First-principles data

At the DFT (LDA) level, the (010) facet of Al2 Mg1 Pd1 Pt2 Zr3 (Amm2, orthorhombic) (d_slab = 6.2 Å) (remark: doubtful) shows an average DOS within approximately ±0.2 eV of the Fermi level of 1.095 states/eV per atom. According to DFT-HSE06, the (10-10) facet of In3 La3 Pt2 Rh1 (P-62m, hexagonal) (d_slab = 19.9 Å) has an average DOS within approximately ±0.2 eV of the Fermi level of 0.555 states/eV per atom. According to DFT-PBEsol, the (100) facet of In1 Ta4 (C2/m, monoclinic) (d_slab = 13.5 Å) has an average DOS within approximately ±0.2 eV of the Fermi level of 1.117 states/eV per atom. According to optB88-vdW, the (110) facet of Li1 Ni2 Si1 (Fm-3m, cubic) (d_slab = 9.7 Å) has an average DOS within approximately ±0.2 eV of the Fermi level of 0.544 states/eV per atom. According to WC, a (001) film of V2W5 (about 14 Å thick ({310} on the underlying cubic axes)) has an average DOS within approximately ±0.2 eV of the Fermi level of 0.652 states/eV per atom. At the GAM level, the (110) facet of MnP-type PtSi (d_slab = 6.1 Å) shows an average DOS within approximately ±0.2 eV of the Fermi level of 0.397 states/eV per atom. According to r2SCAN+rVV10, the (0001) facet of Ni2 Pd1 (P-3m1, trigonal) (d_slab = 12.4 Å) has an average DOS within approximately ±0.2 eV of the Fermi level of 1.009 states/eV per atom, a spin polarization P close to the Fermi level of -64.76 % and a max. atomic spin moment ms of 0.983 Bohr magnetons. At the DFT-HSE06 level, the (010) facet of Co2 La6 N1 (C2/m, monoclinic) (d_slab = 5.7 Å) shows an average DOS within approximately ±0.2 eV of the Fermi level of 0.752 states/eV per atom.